DFT results

crystal	system	method	shortest bond from adsorbate Ru to surface Al [Å]	longest Ru-C bond length within the adsorbate [Å]	C-C bond length within the adsorbate [Å]
RuCp adsorbed on Al-terminated RuAl(100) precovered with 7.4 Al per nm²	1.07 nm² cell	rev-vdW-DF2	2.48	2.27	1.43